Calculated properties

| crystal | case | theory | Bader charge of the reacting W atom at the transition state [e] | Bader charge of the reacting O atom at the transition state [e] | Bader charge of the reacting S atom at the transition state [e] | Bader charge of the reacting H atom at the transition state [e] |
|---|---|---|---|---|---|---|
| W(110) surface covered by half a monolayer of oxygen on triply coordinated sites in a (2×1) pattern | reaction BuSH → SBu* + H* (by S-H scission, with the H going to the surface's O; BuSH = butanethiol), 1.13 nm² supercell | r2SCAN+rVV10 | 0.39 | -1.18 | -0.42 | 0.38 |